reaction CN* → C* + N* on Mo/N-terminated β-Mo2N(001)
functional: optB88-vdW//rev-vdW-DF2
remark: the same calculation in rev-vdW-DF2 missed its lab check; a lower path, on which other bonds change too, may exist
activation barrier from the adsorbed reactant: 1.92 eV

reaction TiCpCl* → TiCl* + (Cp)* on Al-terminated γ-TiAl(110)
functional: r2SCAN+rVV10//rev-vdW-DF2
remark: the same calculation in rev-vdW-DF2 missed its lab check; the energy of spin polarization is rev-vdW-DF2's; the saddle has no imaginary mode on a rigid slab; the slab's lower magnetic state isn't used
activation barrier from the adsorbed reactant: 1.94 eV

reaction Ru(cymene)(chd)* → Ru(cyclo[CH2CHCHCHCHCH])(cymene)* + H* on Ru(10-15), chd: 1,3-cyclohexadiene, cymene: p-cymene
functional: RPBE//rev-vdW-DF2
activation barrier from the adsorbed reactant: 0.20 eV
energy of the transition state relative to the gas-phase reactant: -1.85 eV

CH₄* → CH₃* + H* on Ir(111)
functional: optB88-vdW//rev-vdW-DF2
remark: the same calculation in rev-vdW-DF2 missed its lab check
activation barrier from the adsorbed reactant: 0.69 eV
energy of the transition state relative to the gas-phase reactant: 0.51 eV

CH₃CHOH* → CH₃CHO* + H* on Mo(110)
functional: optB88-vdW//rev-vdW-DF2
remark: the same calculation in rev-vdW-DF2 missed its lab check
activation barrier from the adsorbed reactant: 0.64 eV

reaction Rh(EtCp)(chd)* → Rh(chd)* + (EtCp)* on Rh(111), chd: 1,3-cyclohexadiene
functional: optB88-vdW//rev-vdW-DF2
remark: the same calculation in rev-vdW-DF2 missed its lab check; the path may rise further; only an estimate, as no saddle converged
activation barrier from the adsorbed reactant: 0.36 eV
energy of the transition state relative to the gas-phase reactant: -1.15 eV

SiHBr₂* → SiHBr* + Br* on the Si-terminated Mo₃Si(110) surface
functional: r2SCAN+rVV10//rev-vdW-DF2
remark: the same calculation in rev-vdW-DF2 missed its lab check
activation barrier from the adsorbed reactant: 0.09 eV

elementary step cyclo[CH(SiH)CHCHCHCH]_ads → Cp_ads + SiH_ads at the silicon-terminated NbSi₂(101̄2) surface
functional: r2SCAN+rVV10//rev-vdW-DF2
remark: the same calculation in rev-vdW-DF2 missed its lab check
activation barrier from the adsorbed reactant: 0.50 eV

the reaction AlH2(N(CH3)3)* → AlH(N(CH3)3)* + H* on Al-terminated RuAl(100)
functional: RPBE//rev-vdW-DF2
activation barrier from the adsorbed reactant: 0.88 eV

the reaction Al(N(CH3)2)3* → Al(N(CH3)2)2* + N(CH3)2* on Al/Co-terminated CoAl(110)
functional: RPBE//rev-vdW-DF2
remark: the program warned about an electronic state; the barrier may be far too high, as the path may not begin at the reactant's lowest pose
activation barrier from the adsorbed reactant: 0.65 eV
energy of the transition state relative to the gas-phase reactant: -0.03 eV

the reaction iPr-amd* → CH3CH(CH2)NC(CH3)NCH(CH3)CH3* + H* on Al/Ni-terminated NiAl(110), iPr-amd: N,N'-diisopropylacetamidinate
functional: rev-vdW-DF2
remark: this method missed its lab check
activation barrier from the adsorbed reactant: 1.20 eV

the reaction HCN* → CH* + N* on Al-terminated Al3Ta(110)
functional: RPBE//rev-vdW-DF2
activation barrier from the adsorbed reactant: 0.65 eV
energy of the transition state relative to the gas-phase reactant: 0.07 eV

cleavage of CH₂C(CH₂)NC(CH₂)N* into CH₂C(CH₂)N* and CH₂CN* on δ-Ni₂Si(100) terminated by Ni (axis convention b < a < c)
functional: rev-vdW-DF2
remark: this method missed its lab check
activation barrier from the adsorbed reactant: 1.05 eV

dissociation of adsorbed SiH₂I₂ into adsorbed SiHI₂ and adsorbed H on the Si-terminated (021) surface of C49-TiSi₂ (indexed with a < c < b)
functional: rev-vdW-DF2
remark: this method missed its lab check; it probably has a faster way to split; the saddle is mainly another motion than the bond's breaking; further bonds break past the saddle
activation barrier from the adsorbed reactant: 0.16 eV
energy of the transition state relative to the gas-phase reactant: -0.34 eV

decomposition of adsorbed SiH₂OCH(CH₂N(CH₃)₂)(CH₃) to adsorbed SiHOCH(CH₂N(CH₃)₂)(CH₃) and adsorbed H over Ni(111)
functional: rev-vdW-DF2
remark: this method missed its lab check
activation barrier from the adsorbed reactant: 0.03 eV

reaction SiCH3* → CH3* + Si* on Si-terminated PtSi(011) (axes b < a < c)
functional: RPBE//rev-vdW-DF2
activation barrier from the adsorbed reactant: 1.46 eV

reaction SiCl2N(C(CH3)(NCH3))(CH3)* → Me-amd* + SiCl2* on Ni/Si-terminated NiSi(010) (axes b < a < c), Me-amd: N,N'-dimethylacetamidinate
functional: RPBE//rev-vdW-DF2
activation barrier from the adsorbed reactant: 0.33 eV

cyclo[C(CCH₃)CCHCHCH](a) → cyclo[C(CCH₂)CCHCHCH](a) + H(a) step on a NiSi₂(111) slab with Si termination
functional: optB88-vdW//rev-vdW-DF2
remark: the same calculation in rev-vdW-DF2 missed its lab check
activation barrier from the adsorbed reactant: 1.21 eV

reaction Ti(N(CH3)2)3(Cp)* → Ti(cyclo[CCHCHCHCH])(N(CH3)2)3* + H* on N/Ti-terminated TiN(100)
functional: rev-vdW-DF2
remark: this method missed its lab check
activation barrier from the adsorbed reactant: 0.76 eV
energy of the transition state relative to the gas-phase reactant: -0.12 eV

CH₃NH(a) → CH₂NH(a) + H(a) on RhAl(110)-Al/Rh
functional: r2SCAN+rVV10//rev-vdW-DF2
remark: the same calculation in rev-vdW-DF2 missed its lab check
activation barrier from the adsorbed reactant: 0.75 eV

dissociation of adsorbed Rh(CH₂CHCH₂) into adsorbed Rh(CH₂CHCH) and an adsorbed H atom on Si-terminated MnP-type RhSi(011) (axes b < a < c)
functional: optB88-vdW//rev-vdW-DF2
remark: the same calculation in rev-vdW-DF2 missed its lab check; the barrier may be too low, as DFT didn't follow the whole path
activation barrier from the adsorbed reactant: 1.22 eV

the reaction Al(N(CH3)2)3I* → Al(N(CH3)2)2I* + N(CH3)2* on Al-terminated Al3Ti(110)
functional: r2SCAN+rVV10//rev-vdW-DF2
remark: the same calculation in rev-vdW-DF2 missed its lab check
activation barrier from the adsorbed reactant: 0.45 eV

SiCl₃N(CH₃)₂* → SiCl₂N(CH₃)₂* + Cl* on the Si-terminated CoSi₂(111) surface
functional: RPBE//rev-vdW-DF2
remark: the reactant is unbound in this method, so this means little
activation barrier from the adsorbed reactant: 1.32 eV

H atom transfer from adsorbed AlH₃Cl to the Al-terminated θ-CuAl₂(001) surface, leaving AlH₂Cl*
functional: optB88-vdW//rev-vdW-DF2
remark: the same calculation in rev-vdW-DF2 missed its lab check
activation barrier from the adsorbed reactant: 0.51 eV